First-principles data

- K₄U₃NpO₁₂ (space group Im3̄m): r2SCAN+U largest on-site spin moment (sphere-integrated) 1.88 μ_B
- Zr3NiP2 (space group Pnma): r2SCAN PDOS(EF) of zirconium 4d orbitals per eV per atom of Zr 0.78, PDOS(EF) of nickel 3d orbitals per eV per atom of Ni 0.54, PDOS(EF) of phosphorus 3p orbitals per eV per atom of P 0.084
- Y₁₂Cu₆Bi (space group Im3̄): r2SCAN principal component of the electric field gradient at the yttrium site -5.34 ×10²¹ V/m², Y-site field-gradient asymmetry parameter 0.52, principal component of the electric field gradient at the copper site 5.60 ×10²¹ V/m², Cu-site field-gradient asymmetry parameter 0.78, magnitude of CQ(Cu) 29.8 MHz, highest nuclear quadrupole resonance frequency of copper 16.3 MHz
- Li₄YTaO₆ (space group C2): r2SCAN shifted to the HSE06 gap long-wavelength index of refraction 1.88, high-frequency relative permittivity 3.52, refractive index at 589 nm 1.91, birefringence in the long-wavelength limit 0.064, Δn at 589 nm 0.068, Abbe number 42
- TlBaNpS₄ (space group I4mm): r2SCAN+rVV10 principal component of the electric field gradient at the thallium site -9.40 ×10²¹ V/m², Tl-site field-gradient asymmetry parameter 0.01, principal component of the electric field gradient at the barium site -5.44 ×10²¹ V/m², Ba-site field-gradient asymmetry parameter 0.02, magnitude of CQ(Ba) 31.1 MHz, highest nuclear quadrupole resonance frequency of barium 15.5 MHz
- C₁₅H₁₀N₂O₂S (space group Cc): HSE06 computed minimum direct band gap 3.84 eV, computed band gap including spin-orbit coupling 3.80 eV
- Ba₂SrAlSi₂ (space group Ibam): r2SCAN cell volume per atom 32.6 Å³ per atom
- TaRh₂Zn (space group Fm3̄m): r2SCAN mean Ta Bader volume 12.8 Å3, mean Rh Bader volume 17.2 Å3, mean Zn Bader volume 11.2 Å3
- TlCuPaSe₃ (space group Cmcm): r2SCAN+rVV10 Pa spin moment magnitude (with SOC) 0.87 μ_B
- C₁₆H₁₆HgN₂O₈S₂ (space group P1̄): r2SCAN+rVV10 shifted to the HSE06 gap refractive index at 589 nm in a direction 33° from the a axis 1.63, refractive index at 589 nm in a direction 56° from the b axis 1.95, refractive index at 589 nm in a direction 34° from the b axis 2.10
- VNi₄Al (space group C2/m): r2SCAN second-order elastic constant C11 377 GPa, second-order elastic constant C12 120 GPa, second-order elastic constant C13 145 GPa, second-order elastic constant C22 311 GPa, second-order elastic constant C23 182 GPa, second-order elastic constant C33 314 GPa
- Sc₄AuGa₃ (space group Pmm2): r2SCAN PDOS(EF) of scandium 3d orbitals per eV per atom of Sc 0.92, PDOS(EF) of gold 5d orbitals per eV per atom of Au 0.081, PDOS(EF) of gallium 4s orbitals per eV per atom of Ga 0.014, PDOS(EF) of gallium 4p orbitals per eV per atom of Ga 0.29